Au4Sn2BiSb [I-4m2] / PBEsol / a 5.711 Å / lattice constant c 11.37 Å / crystal density 12.14 g/cm³ / average distance from each atom to its closest neighbor 2.806 Å
In2Au6Co [C2/m, #12] / SevenNet-l3i5 (machine-learned potential) (remark: doubtful: it relaxed to a cell whose proportions differ from the given one's by over 8%) / formation energy from the elements -0.02 eV atom⁻¹
Na2CAs2 [I4/mmm] / PBEsol / mean atomic volume 31.0 Å3/atom
RbIBr2 [R-3m, #166], -1.2% [0001] uniaxial strain / GLLB-SC / average electron effective mass 1.10 mₑ
SrBi2TiO6 [R3] / LDA+U / average electron effective mass 0.83 mₑ
MoHf3C4 [I4/mmm, #139] / r²SCAN+SOC / mean atomic volume 11.8 Å3/atom
Sn3AgNi3 [Cm, #8] / AM05 (remark: doubtful: it includes the strain energy of another functional's geometry) / formation energy from the elements -0.03 eV atom⁻¹
PbCoRhTi [F-43m, #216] / SevenNet-0 (machine-learned potential) (remark: not the ground state) / formation energy from the elements -0.25 eV atom⁻¹
LiH2I [P21/m, #11], ε_biax = +1.5% in the (001) plane, all other strains zero / PET-MAD-S 1.6+D3(BJ) (machine-learned potential) / strain energy 1.073 meV/atom / mean in-plane stress (negative in compression) 0.575 GPa
Al2CaAs2 [R-3m, #166] / r²SCAN-L / directional harmonic mean hole mass ⟨1/m_h*⟩⁻¹ 0.204 mₑ
NbGeSi2O8 [Pm, #6] / PBEsol / formation energy from the elements -2.49 eV atom⁻¹
rhombohedral KNbO3 [R3m], -3% biaxial strain in the (11-20) plane / PBEsol / computed E_g^dir 2.803 eV
SrCa3Ge6 [Pm] / HSE06 / density of states within about 0.2 eV of the Fermi energy 0.130 states/eV per atom
Bi4Mg5Sr [P-3m1, #164] / vdW-DF-cx / computed E_g^dir 0.184 eV
Ca4SbBr5 [C2/m, #12], +3% [010] uniaxial strain / r2SCAN / average electron effective mass 0.51 mₑ
PN2F5 [P1, #1] / PBEsol+D3 (remark: doubtful: it includes the strain energy of another functional's geometry) / formation energy from the elements -1.95 eV atom⁻¹